## VMo2W3 (P4/mmm, no. 123)
MACE-MPA-0 (machine-learned potential) results
elastic constant C44: 98.39 GPa
Poisson's ratio (Hill average): 0.338
longitudinal speed of sound in a polycrystal: 5.896 km/s
transverse speed of sound in a polycrystal: 2.918 km/s
elastic Debye temperature: 391.0 K